| Crystal | Symmetry | System | Theory | Result |
|---|---|---|---|---|
| Na$_{2}$ThAs$_{2}$ | P-3m1, trigonal | face: (0 0 1) | r²SCAN | average surface energy of the equilibrium crystal shape 0.38 J/m^2; fraction of the Wulff shape covered by the predominant {hkl} family 50 %; flatness of the Wulff construction 2.38; equilibrium crystal shape (ECS) elongation 1; Wulff crystal sphericity 0.75; energy of formation for a particle 5 nanometres in size -0.955 eV/atom |
| Ti$_{2}$Cd$_{4}$N | P-3m1, trigonal | - | r²SCAN | average surface energy of the equilibrium crystal shape 0.88 J/m^2; fraction of the Wulff shape covered by the predominant {hkl} family 42 %; flatness of the Wulff construction 1.63; equilibrium crystal shape (ECS) elongation 1; Wulff crystal sphericity 0.84; energy of formation for a particle 5 nanometres in size -0.516 eV/atom |
| NdCuO$_{2}$ | P6$_{3}$/mmc, hexagonal | - | r²SCAN | average surface energy of the equilibrium crystal shape 0.89 J/m^2; flatness of the Wulff construction 1; equilibrium crystal shape (ECS) elongation 1.93; energy of formation for a particle 5 nanometres in size -2.310 eV/atom |
| Zr$_{2}$As$_{3}$Se | P4/nmm, tetragonal | - | r²SCAN | average surface energy of the equilibrium crystal shape 0.50 J/m^2; fraction of the Wulff shape covered by the predominant {hkl} family 56 %; flatness of the Wulff construction 2.84; equilibrium crystal shape (ECS) elongation 1; Wulff crystal sphericity 0.76; energy of formation for a particle 5 nanometres in size -0.974 eV/atom |